clean Si-Co-Si trilayer-terminated CoSi2(111), surface Co atom (bonded to 7 Si, and to Br of the adsorbate; 0.5 Å below the adsorbate-free surface's top heavy atom) beside reacted HBr (split into Br (on Co and Si) and H (on Co)), coverage 0.91 per nm² by r2SCAN+rVV10 (remark: other products may be lower) => distance from Co to its nearest bonded Si neighbour 2.30 angstrom, longest Co–Si bond 2.37 angstrom, Co–Br bond length to the adsorbate 2.52 angstrom